Calculations on an interstitial C atom in monoclinic Co4Al13 (space group C2/m) with r2SCAN meta-GGA yield a C binding energy (one added atom) of -1.89 eV, a volume change on inserting one C atom of 6.0 Å3 and a difference in total cell magnetic moment (with minus without one interstitial C atom) of 0.00 Bohr magnetons.
With r2SCAN+U+rVV10, we obtain for Na3Mn(CO3)(PO4) (space group P21/m) a calculated density of 3.05 g/cc and an energy above the convex hull of competing phases of -14 meV per atom. In the lab, it shows a density of 2.9 g/cm³ (sidorenkite).
Calculations on gamma1-Cu9Al4 with r2SCAN meta-GGA yield a mean atomic volume of 12.3 Å³/atom.
Calculations on LaPd2Ga3 (11-21) (space group P6/mmm) with DFT (PBEsol) yield a surface energy γ of 1.29 J/m^2.
With r2SCAN meta-GGA, we obtain for a N self-interstitial in Mg4ZrN4 (space group P-1) a N binding energy (one added atom) of -1.38 eV, a volume change on inserting one N atom of 4.3 Å3 and a difference in total cell magnetic moment (with minus without one interstitial N atom) of 1 Bohr magnetons.
Calculations on CrTi7S24 (space group Cm) with r2SCAN+rVV10 yield an E_f of -1.08 eV/atom.
Calculations on ordered W0.8Mo0.2 (space group I4/m) (face: (3 1 2)) with r2SCAN meta-GGA yield a contribution of {312} to the surface area of the equilibrium crystal shape (ECS) of 17 %.
Calculations on ordered SiSe0.75S0.25 (space group Pmn21) with HSE06 hybrid DFT yield a calculated VBM–CBM gap of 0.56 eV.
Calculations on LiGe2N3 (space group Cmc21) with r2SCAN, without spin-orbit coupling, averaged at 300 K, over all directions yield an average effective mass of holes of 2.28 m_0.
With r2SCAN+rVV10, we obtain for NaSn3Te4 (130) (space group Cmmm) a surface energy γ of 0.40 J/m^2.
Calculations on the (11-20) surface of PdAu2Te6 (space group P-31m) with r2SCAN+rVV10 yield a surface energy γ of 0.45 J/m^2.
With r2SCAN meta-GGA, we obtain for Ir2Al3 (11-20) (space group P-3m1) a vacuum work function of 4.80 eV.
Calculations on V3Co (space group Fm-3m) with r2SCAN meta-GGA yield a shear modulus G of 83 GPa and a Young's modulus of 216 GPa.
With r2SCAN meta-GGA, we obtain for an interstitial O atom in Ni2Si (space group Pnma) an O binding energy (one added atom) of 0.03 eV, a volume change on inserting one O atom of 9.7 Å3 and a difference in total cell magnetic moment (with minus without one interstitial O atom) of 0.00 Bohr magnetons.
With r2SCAN meta-GGA, we obtain for LiRhAl2 (space group Fm-3m) a bulk elastic modulus of 130 GPa.
Calculations on Y3GaO6 (space group Cmc21) with r2SCAN (on a learned potential's structures, which DFT didn't relax again where its forces were small, with any size correction from that potential's own relaxations) yield a lowest energy barrier for long-range migration of interstitial Cu of 0.622 eV.